Computed values

* surface reaction Si3H8(ad) → SiH3SiH2SiH2(ad) + H(ad) on the Si termination of tetragonal WSi2(112) in the presence of preadsorbed Si (14.5 atoms per nm²), simulation cell of 1.24 nm² in the surface plane: optB88-vdW//rev-vdW-DF2 (remark: the same calculation in rev-vdW-DF2 missed its lab check on clean surfaces' barriers; the surface itself rearranges; an adsorbed state may be short-lived; the barrier may be far too high, as the path may not begin at the reactant's lowest pose; the search may have missed a lower arrangement of the layer) reverse activation barrier from the separately adsorbed products 2.01 eV
* dissociation of CH3CH(CH2)CH3* into CH3C(CH2)CH3* and H* on the Al-terminated θ-CuAl2(001) surface precovered with 8.2 N atoms/nm², simulation cell of 1.46 nm² in the surface plane: RPBE//rev-vdW-DF2 (remark: the surface itself rearranges; the layer rearranges into a higher form than its reference, and a lower one may exist; the layer rearranges into a lower form than its reference; the layer has a lower arrangement that the search missed; the search may have missed a lower arrangement of the layer; may include a further rebuilding of the surface) reverse activation barrier from the separately adsorbed products 0.94 eV
* loss of one O atom from adsorbed HCHO to the Mo(110) surface, leaving CH2* and O*, at a chlorine precoverage of 8.9 atoms per nm², simulation cell of 1.12 nm² in the surface plane: RPBE//rev-vdW-DF2 (remark: the layer rearranges into a higher form than its reference, and a lower one may exist) reverse activation barrier from the separately adsorbed products 1.76 eV, coverage-induced shift of the transition-state energy from its clean-surface value, both relative to the gas phase 2.33 eV
* AlH(CH3)2* → Al(CH3)2* + H* step on an Al3Sc(111) slab with Al/Sc termination and 2.5 Me-amd per nm² already adsorbed, 2.03 nm² cell, Me-amd: N,N'-dimethylacetamidinate: RPBE//rev-vdW-DF2 reverse activation barrier from the separately adsorbed products 0.33 eV, apparent activation energy relative to the gas-phase reactant 0.57 eV